Computed values

InBNP (space group P3m1) by DFT-PBEsol -> GH 76.50 GPa, Hill-averaged Young's modulus 193.3 GPa, elastic modulus C11 250.6 GPa, elastic modulus C12 71.25 GPa, elastic modulus C13 55.79 GPa, elastic modulus C33 370.3 GPa
platinum nickel carbide PtNiC (space group Fdd2) by DFT-PBE -> maximum site-projected spin moment 0.000 μ_B
intermetallic Co3Au3Sn2 (space group R-3m) by DFT-PBEsol -> formation energy from the elements 0.14 eV per atom
Ge2SbScTe5 (space group P3m1) by DFT (LDA) (remark: doubtful: the gap is so narrow that the bands may be inverted) -> direction-averaged hole mass mh (harmonic mean) 0.079 m_0